First-principles data

With RPBE, we obtain for Ti-doped Σ9 (221)[11̄0] symmetric tilt grain boundary in bcc W (areal solute density 1/0.90 nm⁻²) (remark: the same calculation in r2SCAN missed its lab check) an E_seg at the most favorable segregation site, relative to a substitutional site in bulk W (negative if bound) of -0.15 eV.